DFT results

crystal	space group	theory	CIELAB lightness L*	CIELAB a*	colour coordinate b*	metric chroma C*$_{ab}$
YRhSn2	Cmcm	r²SCAN	74	2	4	4
DyPt3B	P4mm	r²SCAN	83	2	2	3
HfVRh$_{6}$	P4/mmm	r²SCAN	87	-1	4	4
La$_{3}$Pt$_{4}$Sn$_{4}$	Immm	r²SCAN	76	2	0.00	2
NiCuSi	P2$_{1}$/m	r²SCAN	80	1	7	7
YPt$_{2}$Si	Cmcm	r²SCAN	74	-2	0.00	2
Sc$_{3}$As$_{2}$P	P$\bar{3}$m1	r²SCAN	71	-1	2	2
Ba$_{3}$Pd$_{4}$Zn$_{2}$	C2/m	r²SCAN	73	0.00	2	2
Ag$_{3}$Al$_{4}$	Imm2	r²SCAN	90	0.00	0.00	1
YPtGe$_{2}$	Cmcm	r²SCAN	76	0.00	0.00	0.00
La$_{2}$Rh$_{3}$	Cmce	r²SCAN	80	0.00	1	1
Y$_{6}$GaTe$_{3}$S$_{2}$	C2/m	r²SCAN+rVV10	63	3	5	5
Sc$_{3}$As$_{2}$Te	I4/mmm	r²SCAN	66	-1	-2	2
Mg$_{2}$VIr$_{3}$	Cmmm	r²SCAN	81	1	-3	3
SrNiSn2	Cmcm	r²SCAN	71	3	-1	3
Pd$_{5}$TlSb	P4/mmm	r²SCAN	85	0.00	7	7
Pd$_{5}$Zn	Cmmm	r²SCAN	85	1	4	4
Sc$_{6}$InGa$_{5}$	Immm	r²SCAN	80	1	1	1
Y$_{4}$Se$_{3}$S$_{2}$	C2/m	r²SCAN+rVV10	32	7	-19	20
ScNi6P4	P-6m2	r²SCAN	71	4	0.00	4
Mg$_{3}$Ag$_{5}$	Cmmm	r²SCAN	86	6	-4	7
HfTi$_{2}$TaN$_{4}$	P2/m	r²SCAN	93	-2	16	16
SrMg$_{4}$Ga$_{4}$	P4$_{2}$/nmc	r²SCAN	86	0.00	1	1
Y2ReB6	Pbam	r²SCAN	70	-1	-1	2
PdPtGe$_{2}$	Pmn2$_{1}$	r²SCAN	79	-1	2	2
HfZnGe	I4/mmm	r²SCAN	74	-5	-2	5
Sc$_{2}$MgAl	P4/mmm	r²SCAN	81	-2	5	5
BaRhAuSb$_{2}$	P4/nmm	r²SCAN+rVV10	71	5	2	5
CsVSe$_{3}$	C222$_{1}$	r²SCAN+rVV10	64	3	11	12
ScFeZn$_{4}$	F$\bar{4}$3m	r²SCAN	79	1	1	1
Zr2PdCu	P4/mmm	r²SCAN	79	-2	20	21
TlHfH$_{2}$Cl$_{8}$	C2/m	r²SCAN+rVV10	38	-2	-2	3